Simulation summary

At the GFN1-xTB (tight binding) level, W2MoVS8 (Pmm2) ((010) in-plane biaxial strain of +1.5%) shows an electronic density of states near the Fermi level (within about 0.4 eV) of 0.412 states/eV per atom, a total energy per atom referenced to zero strain of 4.306 meV per atom and a mean in-plane normal stress in the tension-positive convention of 2.547 GPa. At the GGA-PBEsol level, Cr3PO7 (R3m) shows an electronic density of states near the Fermi level (within about 0.4 eV) of 0.289 states/eV per atom, a spin polarization around the Fermi energy of 96.91 % and a highest spin moment of any atom of 2.311 μB. At the optB86b-vdW level, Zr2Pt2SSe7 (P3m1) (on the lattice of Ti2Pt2SSe7) shows an electronic density of states near the Fermi level (within about 0.4 eV) of 0.215 states/eV per atom. At the r²SCAN level, ordered Zr0.25Ti0.75S2 (P-4m2) shows an electronic density of states near the Fermi level (within about 0.4 eV) of 0.130 states/eV per atom. According to TPSS, LaFe4Sb12 (Im-3) has an electronic density of states near the Fermi level (within about 0.4 eV) of 0.327 states/eV per atom, a spin polarization around the Fermi energy of -51.19 % and a highest spin moment of any atom of 0.345 μB. According to PBE+D3(BJ), ZrMo3Se3Te5 (Pm) (+2.25% biaxial strain in the (001) plane) has an electronic density of states near the Fermi level (within about 0.4 eV) of 0.484 states/eV per atom, a total energy per atom referenced to zero strain of 7.108 meV per atom and a mean in-plane normal stress in the tension-positive convention of 2.427 GPa. At the PBE+D3 level, Sn6C5Ge (P3m1) (at 4 GPa) shows an electronic density of states near the Fermi level (within about 0.4 eV) of 0.158 states/eV per atom. At the LAK level, LiMg2Cd3O8 (R3m) shows an electronic density of states near the Fermi level (within about 0.4 eV) of 0.795 states/eV per atom. At the GGA-PBEsol level, Mo5B2Si T2 phase ((001) plane strained biaxially by +2.4%, remaining dimensions unchanged) shows an electronic density of states near the Fermi level (within about 0.4 eV) of 0.654 states/eV per atom, a total energy per atom referenced to zero strain of 28.41 meV per atom and a mean in-plane normal stress in the tension-positive convention of 14.28 GPa. According to GGA-PBEsol, Y3ScGa2N6 (Pmmm) has an electronic density of states near the Fermi level (within about 0.4 eV) of 0.089 states/eV per atom. According to PBE+D3(BJ), NbMoS4 (P-3m1) ((0001) in-plane biaxial strain of -0.8%) (remark: doubtful: the average over energy may be far from the value at the Fermi level itself, and can even change the other way) has an electronic density of states near the Fermi level (within about 0.4 eV) of 0.349 states/eV per atom. According to GGA-PBE, PtNiSi2 (Pmc21) ((010) in-plane biaxial strain of +1.6%) (remark: doubtful: the average over energy may be far from the value at the Fermi level itself, and can even change the other way) has an electronic density of states near the Fermi level (within about 0.4 eV) of 0.283 states/eV per atom. According to GGA-PBEsol, Sc2NbVAl4Sb4 (C222) ((010) in-plane biaxial strain of +0.8%) has an electronic density of states near the Fermi level (within about 0.4 eV) of 0.544 states/eV per atom, a total energy per atom referenced to zero strain of 1.505 meV per atom and a mean in-plane normal stress in the tension-positive convention of 1.643 GPa. At the GGA-PBEsol level, ZrIr6Ge3Si3 (P-6m2) shows an electronic density of states near the Fermi level (within about 0.4 eV) of 0.274 states/eV per atom. According to GGA-PBE, Sb4TeSe (P-3m1) (remark: doubtful) has an electronic density of states near the Fermi level (within about 0.4 eV) of 0.439 states/eV per atom. At the GGA-PBEsol level, heptascandium decachloride (C2/m) ((001) in-plane biaxial strain of -1%) shows an electronic density of states near the Fermi level (within about 0.4 eV) of 0.558 states/eV per atom, a total energy per atom referenced to zero strain of 0.814 meV per atom and a mean in-plane normal stress in the tension-positive convention of -0.581 GPa. At the GGA-PBEsol level, Pt10PbSnSi2 (Pmmm) (sheared by +3.6% between the [100] and [010] axes) shows an electronic density of states near the Fermi level (within about 0.4 eV) of 0.223 states/eV per atom, a total energy per atom referenced to zero strain of 3.929 meV per atom and a shear stress of 2.202 GPa. At the optB88-vdW level, Co5Rh (Pmm2) (lattice fixed to that of Ru5Rh) shows an electronic density of states near the Fermi level (within about 0.4 eV) of 1.359 states/eV per atom, a spin polarization around the Fermi energy of -60.63 % and a highest spin moment of any atom of 1.861 μB. According to vdW-DF-cx, Li2CuMn3O8 (R3m) has an electronic density of states near the Fermi level (within about 0.4 eV) of 0.264 states/eV per atom, a spin polarization around the Fermi energy of 80.84 % and a highest spin moment of any atom of 2.594 μB. According to r2SCAN+rVV10, YBa2Cu3O7 (Pmmm) has an electronic density of states near the Fermi level (within about 0.4 eV) of 0.249 states/eV per atom. According to GGA-PBE, pentaniobium trisilicide (I4/mcm) has an electronic density of states near the Fermi level (within about 0.4 eV) of 0.430 states/eV per atom. At the r²SCAN level, CrFePtPd (Pmm2) shows an electronic density of states near the Fermi level (within about 0.4 eV) of 0.726 states/eV per atom and a highest spin moment of any atom of 3.212 μB. According to r²SCAN, Nb2TiVO8 (Cm) has an electronic density of states near the Fermi level (within about 0.4 eV) of 0.219 states/eV per atom, a spin polarization around the Fermi energy of 46.93 % and a highest spin moment of any atom of 1.494 μB. According to r²SCAN, Ba2CaNb3O9 (Cmmm) has an electronic density of states near the Fermi level (within about 0.4 eV) of 0.240 states/eV per atom. At the r²SCAN level, W2Si (Ibam) shows an electronic density of states near the Fermi level (within about 0.4 eV) of 0.527 states/eV per atom. According to GGA-PBEsol, ordered GeSSe0.25Te0.75 (R3m) has an electronic density of states near the Fermi level (within about 0.4 eV) of 0.322 states/eV per atom. According to GGA-PBE, TiMoSe4 (Imma) has an electronic density of states near the Fermi level (within about 0.4 eV) of 0.632 states/eV per atom. According to WC, Co2Al13Cd (Amm2) has an electronic density of states near the Fermi level (within about 0.4 eV) of 0.433 states/eV per atom. According to LDA, WHf3S8 (Imm2) has an electronic density of states near the Fermi level (within about 0.4 eV) of 0.359 states/eV per atom. At the rSCAN level, TiTaNbN3 (C2/m) shows an electronic density of states near the Fermi level (within about 0.4 eV) of 0.424 states/eV per atom. At the optB88-vdW level, BaPb3 (R-3m) shows an electronic density of states near the Fermi level (within about 0.4 eV) of 0.523 states/eV per atom. At the r²SCAN level, Nb3Mo3C2N4 (P-3m1) shows an electronic density of states near the Fermi level (within about 0.4 eV) of 0.437 states/eV per atom.